First-principles data

MgMn$_5$Te$_8$ (P-3m1) / r2SCAN+rVV10 (remark: the magnetic order is undecided) / net moment: 0.34 μB per atom
CeThP$_2$ (P4/mmm) / PBE / volume: 24.9 Å³ per atom
ZnMoCl4 (C2/m) / r2SCAN+U+rVV10 / volume: 26.1 Å³ per atom
ZnB₂O₄ (No. 7) / r²SCAN / volume: 8.4 Å³ per atom